Calculated properties

Within PET-MAD-S 1.6 (machine-learned potential), hexagonal Ta4AuC2As (P-6m2, No. 187) (-1.6% (0001) biaxial strain) is found to have a volume of 14.3 Å³/atom.

Within r²SCAN, rhombohedral MgSnF6 (R-3, No. 148) is found to have a shear modulus (Hill average) of 31.78 GPa, a Young's modulus (Hill average) of 66.49 GPa, an elastic constant C11 of 56.80 GPa, an elastic constant C12 of -17.92 GPa and an elastic constant C13 of 24.27 GPa.